With Boltzmann equation in r2SCAN, we obtain for Ca3Ga3TaSi2O14 in P321 a mean width of the phonons, as a share of their frequency, at 300 K by the Boltzmann equation in r2SCAN of 13.91 %.
Calculations on Cs2Te3 in Cmc2_1, no. 36 with Boltzmann equation in r2SCAN+rVV10 yield a mean width of the phonons, as a share of their frequency, at 300 K by the Boltzmann equation in r2SCAN of 3.93 %.
Calculations on In8SbAs7 in F-43m, no. 216 with Boltzmann equation in r2SCAN yield a mean width of the phonons, as a share of their frequency, at 300 K by the Boltzmann equation in r2SCAN of 1.07 %.
With Boltzmann equation in r2SCAN+rVV10, we obtain for LiCl in P63mc a mean width of the phonons, as a share of their frequency, at 300 K by the Boltzmann equation in r2SCAN of 2.27 %.